compound; symmetry; system; method; length of the most stretched Zr–N bond at 0% shear strain [angstrom]; length of the most stretched Zr–N bond at 1.4% shear strain [angstrom]; length of the most stretched Zr–N bond at 3.5% shear strain [angstrom]; length of the most stretched Zr–N bond at 7% shear strain [angstrom]; length of the most stretched Zr–N bond at 10.5% shear strain [angstrom]
ZrN; Fm-3m; under a constant hydrostatic tension of 2 GPa, in shear on (110) along [1-10], other stresses relaxed, stress and strain counted from the hydrostatic state; r2SCAN meta-GGA; 2.299; 2.315; 2.342; 2.391; 2.445